compound, case, functional, remark, result
decomposition of surface-bound BHOC(CH3)(CHC(CH3)(O)) to adsorbed acetylacetonate and adsorbed BH on molybdenum (110), acac: acetylacetonate, rev-vdW-DF2, not checked against measurements, reaction energy for separately adsorbed reactants and products -0.18 eV
surface reaction CoH(PF3)4_ads + H_ads → Co(PF3)4_ads + H2_ads on Si-terminated CoSi2(111), -, optB88-vdW//rev-vdW-DF2, this method puts whole depositions too far uphill; the surface itself rearranges, reaction energy for separately adsorbed reactants and products 0.76 eV
the reaction SiClF3* → SiF3* + Cl* on Si-terminated Mo3Si(110), -, r²SCAN+rVV10//rev-vdW-DF2, not checked against measurements, reaction energy for separately adsorbed reactants and products -0.60 eV
hydroxylated monoclinic ZrO2(-111) with 4.5 bridging OH nm⁻², "reaction [C2H5O]* + HfCl4 → Cl* + [C2H5O]HfCl3 at a full inhibitor layer of ethanol (bound by EtOH + OH* → C2H5O* + H2O; 4.5 per nm²), less one molecule per cell,, 1.33 nm² surface unit cell", rev-vdW-DF2//r²SCAN+rVV10, not checked against measurements, E(separated products) − E(separated reactants) -0.17 eV
amorphous SiO2 film surface with an areal OH density of 4.1/nm², "reaction O-[C4H12NSi]* + Hf(MeCp)2Me2 → O-Hf(MeCp)2Me* + [C4H12NSi]Me (Hf(MeCp)2Me2 = dimethylbis(methylcyclopentadienyl)hafnium) at a full inhibitor layer of bis(dimethylamino)dimethylsilane (bound by SiMe2(NMe2)2 + H* → SiC4H12N* + C2H7N; 2.1 per nm²), 1.45 nm² surface unit cell", rev-vdW-DF2//r²SCAN+rVV10, not checked against measurements; one patch of a glass that a learned potential made; the slab has a lower form, adsorbed-product state energy with respect to the isolated reactants 0.46 eV; E(separated products) − E(separated reactants) -0.15 eV
"loss of one I atom from adsorbed AlFI to the surface, forming AlF* and I*, on Al-terminated Al3Ta(110)", -, rev-vdW-DF2, this method puts whole depositions too far uphill, reaction energy for separately adsorbed reactants and products 0.46 eV
CH3N* dissociation to CH3* + N* on the RhAl(110) surface exposing both Al and Rh, -, optB88-vdW//rev-vdW-DF2, not checked against measurements, reaction energy for separately adsorbed reactants and products 0.79 eV
surface reaction BHN(C(CH3)(NCH3))(CH3)(ads) → Me-amd(ads) + BH(ads) on Ru(0001), "Me-amd: N,N'-dimethylacetamidinate", optB88-vdW//rev-vdW-DF2, not checked against measurements, reaction energy for separately adsorbed reactants and products 0.59 eV
the reaction SiH3CH3* → SiH2CH3* + H* on Si-terminated C49-TiSi2(021) (axes a < c < b), -, r²SCAN+rVV10//rev-vdW-DF2, not checked against measurements, reaction energy for separately adsorbed reactants and products -1.33 eV
"clean strained Si(001)-(2×1), ε_∥ = −3.0%", "reaction As (second layer) + Si (top layer) → As (top layer) + Si (second layer) (direct exchange between the top two layers; the two bonded atoms swap places directly, with no adatom or vacancy to help), surface cell area 2.22 nm²", r²SCAN+rVV10, not checked against measurements; a bare dimer is flat rather than buckled in some state, energy of the products relative to the reactants -1.04 eV
reaction of adsorbed ZnF with adsorbed H to form adsorbed Zn and adsorbed HF on Ir(111), -, r²SCAN+rVV10//rev-vdW-DF2, this method puts whole depositions too far uphill, reaction energy for separately adsorbed reactants and products 1.03 eV
amorphous HfO2 film surface with an areal OH density of 6.7/nm², "reaction butanal → C4H7O* + H* (as an enolate), 1.19 nm² surface unit cell", optB88-vdW//r²SCAN+rVV10, not checked against measurements; one patch of a glass that a learned potential made, reaction energy to the adsorbed products relative to the separated reactants (annealed surface) -0.91 eV
dissociation of an adsorbed C6 chain into CCCC* and C2* on the Al/Sc-terminated Al3Sc(111) surface, chain-C6: a chain of bare carbon atoms, optB88-vdW//rev-vdW-DF2, not checked against measurements; the surface itself rearranges, reaction energy for separately adsorbed reactants and products -0.12 eV
amorphous WO3 with 4.1 OH per nm² (a model of tungsten's native oxide), "reaction C3H9OSi* + H* → C3H10OSi at a full inhibitor layer of (dimethylamino)trimethylsilane (bound by SiMe3(NMe2) + H* → SiC3H9* + C2H7N; 2.7 per nm²), 1.46 nm² cell", HSE06-D3(BJ)//r²SCAN+rVV10, r2SCAN+rVV10 missed its lab check on layers' densities and losses; one patch of a glass that a learned potential made, reaction energy after desorption of the gaseous product 2.72 eV
dissociation of adsorbed TiI into adsorbed Ti and adsorbed I on N/Ti-terminated TiN(100), -, optB88-vdW//rev-vdW-DF2, this method puts whole depositions too far uphill, reaction energy for separately adsorbed reactants and products 0.89 eV
bare W(110), "reaction HfCp(OMe)3 → Hf(OMe)3* + C5H5* (HfCp(OMe)3 = (cyclopentadienyl)trimethoxohafnium), 1.13 nm² cell", rev-vdW-DF2//r²SCAN+rVV10, not checked against measurements, reaction energy to the adsorbed products relative to the separated reactants (annealed surface) -3.59 eV
amorphous Al2O3 with 7.2 OH per nm², "reaction InMe3 → InC2H6* + CH3* (InMe3 = trimethylindium), 1.11 nm² cell", ωB97M-V//r²SCAN+rVV10, not checked against measurements; one patch of a glass that a learned potential made; the slab has a lower form, reaction energy to the adsorbed products relative to the separated reactants (annealed surface) -1.54 eV
"I atom transfer from adsorbed SiI2OH to the Si-terminated (112) surface of tetragonal WSi2, leaving SiIOH*", -, rev-vdW-DF2, not checked against measurements, reaction energy for separately adsorbed reactants and products -0.32 eV
surface reaction Cp_ad → cyclo[CCHCHCHCH]_ad + H_ad on IrAl(110) terminated by Al and Ir, -, optB88-vdW//rev-vdW-DF2, not checked against measurements, reaction energy for separately adsorbed reactants and products 0.37 eV
"loss of one H atom from adsorbed CH3CC to the surface, forming CH2CC* and H*, on Al-terminated RuAl(100)", -, rev-vdW-DF2, not checked against measurements, reaction energy for separately adsorbed reactants and products 0.25 eV
elementary step CCHCHCHC* + O* → CCHCHCC* + OH* on Rh(211), -, r²SCAN+rVV10//rev-vdW-DF2, not checked against measurements; the slab's lower magnetic state isn't used, reaction energy for separately adsorbed reactants and products 0.17 eV
the reaction SiClF3* → SiF3* + Cl* on Ni/Si-terminated NiSi(111), -, RPBE//rev-vdW-DF2, not checked against measurements, reaction energy for separately adsorbed reactants and products -1.14 eV
the reaction cyclo[CH(SiCl3)CHCHCHCH]* → cyclo[CH(SiCl2)CHCHCHCH]* + Cl* on Si-terminated hexagonal MoSi2(10-11), -, RPBE//rev-vdW-DF2, not checked against measurements, reaction energy for separately adsorbed reactants and products -0.28 eV
amorphous Si3N4 with surface densities of 4.3 NH2 and 4.3 NH per nm², "reaction SiMe3(NHSiMe3) → hmds* + H* (by N-H scission, opening one of the surface's Si-N bonds; SiMe3(NHSiMe3) = hexamethyldisilazane), 1.16 nm² surface unit cell", rev-vdW-DF2//r²SCAN+rVV10, not checked against measurements; its edge-sharing tetrahedra may be unusually reactive; one patch of a glass that a learned potential made; the slab has a lower form, reaction energy to the adsorbed products relative to the separated reactants (annealed surface) 0.06 eV
"Si(001)-(2×1), bare except at the reaction site", "reaction PH* → P* + H* (decomposition of an adsorbed fragment; the group's H moves to a surface Si atom that is bonded to its site) bridging neighbouring atoms of two dimers in one row (Si and Si), surface cell area 2.36 nm²", rev-vdW-DF2//r²SCAN+rVV10, "not checked against measurements; a state with two lone dangling bonds may have a lower, spin-polarized form; other bonds change too; the path was followed in a higher electronic state; the surface rearranged as it relaxed", energy of the products relative to the reactants -0.78 eV
amorphous As2Se3 network, "reaction As-As + H2O → As-OH + H-As of one molecule with one As-As bond, at one 2.55 Å bond picked as typical, with the attacked As bonded to 2 Se and 1 As, and the leaving As to 2 Se and 1 As at angles of 101° and 103° to the bond", rev-vdW-DF2 on r²SCAN+rVV10 geometries, the same calculation in r2SCAN+rVV10 missed its lab check on reaction energies; a learned potential made the glass; the attacked bond doesn't fully break, ΔE_r with respect to the isolated gas molecule and the empty glass host (exothermic if < 0) 0.95 eV
bare Ta(110) surface, "etch step HCl(g) → Cl (on 3 Ta) + H (on 3 Ta) (HCl breaking its H-Cl bond), surface unit cell of 1.23 nm²", rev-vdW-DF2//r²SCAN+rVV10, not checked against measurements, product energy with respect to the separated reactants -3.42 eV
amorphous Si2N2O, "reaction Si-O + NH3 → Si-NH2 + H-O of one molecule with one Si-O bond, at one 1.63 Å bond picked for a low transition state, with the attacked Si bonded to 3 O and 1 N, and the leaving O to 2 Si at an angle of 122° to the bond", rev-vdW-DF2 on r²SCAN+rVV10 geometries, the same calculation in r2SCAN+rVV10 missed its lab check on reaction energies; a learned potential made the glass; the attacked bond doesn't fully break, ΔE_r with respect to the isolated gas molecule and the empty glass host (exothermic if < 0) 0.09 eV
the reaction SiF3CH3* → SiF2CH3* + F* on Si-terminated PtSi(011) (axes b < a < c), -, rev-vdW-DF2, not checked against measurements, reaction energy for separately adsorbed reactants and products -0.94 eV
TiI3* dissociation to TiI2* + I* on the Ti5Si3(0001) surface exposing both Si and Ti, -, rev-vdW-DF2, this method puts whole depositions too far uphill; the program warned about an electronic state, reaction energy for separately adsorbed reactants and products -0.57 eV
"loss of one H atom from adsorbed CH3CNC(CH2)CH2 to the surface, forming CH2C(CH2)NCCH2* and H*, on Al-terminated CuAl2(001) (θ phase)", -, RPBE//rev-vdW-DF2, not checked against measurements; the surface itself rearranges, reaction energy for separately adsorbed reactants and products 0.23 eV
dissociation of adsorbed Ti(C2H5)Cl3 into adsorbed Ti(C2H4)Cl3 and an adsorbed H atom on Al-terminated γ-TiAl(110), -, rev-vdW-DF2, this method puts whole depositions too far uphill, reaction energy for separately adsorbed reactants and products 0.09 eV